formula & symmetry & system & measured & theory & remark & surface energy [J/m²] \\
\hline
orthorhombic Ni$_2$GeSi (010) & Pmc2$_1$, No. 26 & t$_{film}$ = 11.2 Å & - & r2SCAN & doubtful: it includes the strain energy of another functional's geometry & 2.1 \\
tetragonal TiTaRu$_2$ (110) & P4/mmm, No. 123 & t$_{film}$ = 8.8 Å & - & PBEsol & doubtful: it includes the strain energy of another functional's geometry & 2.5 \\
trigonal NbGaC$_2$ (11$\bar{2}$0) & P$\bar{3}$m1, No. 164 & t$_{film}$ = 8.8 Å & - & PBE & doubtful: it includes the strain energy of another functional's geometry & 1.7 \\
orthorhombic HfTiSi (001) & Cmcm, No. 63 & t$_{film}$ = 4.3 Å & - & PBEsol & - & 1.6 \\
hexagonal PdCo$_2$ (10$\bar{1}$0) & P6$_3$/mmc, No. 194 & t$_{film}$ = 3.6 Å & - & PBE & - & 1.8 \\
α-quartz SiO$_2$ (0001) & P3$_2$21, No. 154 & t$_{film}$ = 10.9 Å & SiO2 (quartz, P3121): mean surface energy = 0.78 J/m² (powder) & PBE & doubtful: it includes the strain energy of another functional's geometry & 2.2 \\
C49 TiSi$_2$ (001) & Cmcm, No. 63 & t$_{film}$ = 7.2 Å & - & PBE & - & 1.6 \\
Sc2AlN3 & Cmc21 & (100) surface, 16.0 Å film & - & PBEsol & - & 1.6 \\
monoclinic NiAl$_3$ (010) & C2/m, No. 12 & t$_{film}$ = 4.2 Å & - & LDA & - & 1.5 \\
hexagonal AlCo (11$\bar{2}$0) & P$\bar{6}$m2, No. 187 & t$_{film}$ = 4.1 Å & - & PBE & doubtful: it includes the strain energy of another functional's geometry & 2.3 \\
orthorhombic TaW (100) & Cmmm, No. 65 & t$_{film}$ = 11.2 Å & - & PW91 & doubtful: it includes the strain energy of another functional's geometry & 3.4 \\
HfMg & P-6m2 & (11-20) surface, 4.6 Å film & - & PET-OMat-S (machine-learned potential) & - & 1.2 \\
α-GeTe (11$\bar{2}$0) & R3m, No. 160 & t$_{film}$ = 10.4 Å & - & PBE & doubtful: it includes the strain energy of another functional's geometry & 0.3 \\
TiNbC2 & R-3m & (10-10) surface, 4.5 Å film & - & r2SCAN+rVV10 & doubtful: it includes the strain energy of another functional's geometry & 4.4 \\
NbWMoC3 & Amm2 & (010) surface, 8.9 Å film & - & PET-OMat-S (machine-learned potential) & - & 3.1 \\
orthorhombic Mg$_6$SiGe$_2$ (100) & Immm, No. 71 & t$_{film}$ = 9.1 Å & - & PBE & - & 0.7 \\
orthorhombic RuIrO$_4$ (010) & Cmmm, No. 65 & t$_{film}$ = 9.5 Å & - & SevenNet-0 (machine-learned potential) & - & 1.0 \\
ZrTiC2 & Pmmn & (010) surface, 9.0 Å film & - & r2SCAN & doubtful: it includes the strain energy of another functional's geometry & 1.6 \\
monoclinic In$_2$ScAlN$_4$ (010) & Cm, No. 8 & t$_{film}$ = 8.6 Å & - & PET-OMat-S+D3(BJ) (machine-learned potential) & - & 1.7 \\
corundum-type In$_2$O$_3$ (0001) & R$\bar{3}$c, No. 167 & t$_{film}$ = 4.9 Å & - & SevenNet-l3i5 (machine-learned potential) & - & 1.0 \\
4H-Ag (0001) & - & t$_{film}$ = 16.4 Å & Ag (Fm-3m): mean surface energy = 1.13 J/m² (solid-vapor interface) & SCC-DFTB (tight binding) & - & 1.1 \\
cubic GaAs (110) & - & t$_{film}$ = 8.1 Å & surface energy = 0.76 J/m² (single crystal, (110) face, double cantilever beam) & SCAN & doubtful: it includes the strain energy of another functional's geometry & 0.7 \\
orthorhombic CoNiGeSi (110) & Pmm2, No. 25 & t$_{film}$ = 8.9 Å & - & LDA & doubtful: it includes the strain energy of another functional's geometry & 1.4 \\
tetragonal HfO$_2$ (101) & P4$_2$/nmc, No. 137 & t$_{film}$ = 11.7 Å & - & WC & doubtful: it includes the strain energy of another functional's geometry & 1.2 \\